First-principles data

MnSnGeCl6 (P-31c) was studied in r2SCAN+U+rVV10, where its net spin moment equals 0.00 μB per atom. Within r2SCAN meta-GGA, FeRuAlSi (F-43m) is found to have a net spin moment of 0.00 μB per atom. Within r2SCAN meta-GGA, Na2Li2NpO4 (C2/m) is found to have a net spin moment of 0.00 μB per atom. Zr6IrCu5 (Cmmm) was studied in r2SCAN meta-GGA, where its net spin moment equals 0.16 μB per atom. Within r2SCAN meta-GGA, TiCrB (C2/m) is found to have a net spin moment of 0.00 μB per atom. KAgPu2Cl8 (P2/m) was studied in r2SCAN+U, where its net spin moment equals 0.00 μB per atom. Within r2SCAN+rVV10, RbBa2PuBr8 (Pmmm) is found to have a net spin moment of 0.42 μB per atom. Within r2SCAN meta-GGA, V2ZnN (P63/mmc) is found to have a net spin moment of 0.00 μB per atom. Y2VIr4Ge3 (P-4m2) was studied in r2SCAN meta-GGA, where its net spin moment equals 0.00 μB per atom. Within r2SCAN meta-GGA, Cs2Zn3NpF12 (R-3m) is found to have a net spin moment of 0.17 μB per atom. Within r2SCAN+rVV10, C24H32N2NiO10 (P-1) is found to have a net spin moment of 0.03 μB per atom. TlCrTiCl6 (C2/c) was studied in r2SCAN+U+rVV10, where its net spin moment equals 0.56 μB per atom. HfTaFe4 (F-43m) was studied in r2SCAN meta-GGA, where its net spin moment equals 1.24 μB per atom. Within r2SCAN meta-GGA, Fe2Ni9Sb (P4/mmm) is found to have a net spin moment of 0.00 μB per atom. Within r2SCAN+rVV10, CsFePuSe3 (Cmcm) is found to have a net spin moment of 0.00 μB per atom. Within r2SCAN meta-GGA, LiPa8S17 (C2/m) is found to have a net spin moment of 0.27 μB per atom.